First-principles data

Calculations on the solute Mo on the (111) surface of Rh (Fm-3m) (unreconstructed, with the B step (close-packed, with a triangular microfacet), on the vicinal (332) surface with terraces 12.3 Å wide, one Mo per 8.0 Å of step, with Mo attached to the step as an adatom) with RPBE on rescaled PBEsol geometries yield a Mo site moment, m(Mo) of 0.0 Bohr magnetons. With r²SCAN, we obtain for one excess Mo atom in vanadium aluminum carbide (#194) (on an Al site, having kicked out the Al atom) a Mo site moment, m(Mo) of 0 Bohr magnetons, a relaxation volume ΔV$_{rel}$ of 18.3 Å3, a nearest Mo–Al separation of 2.45 Å and a nearest Mo–V separation of 2.62 Å.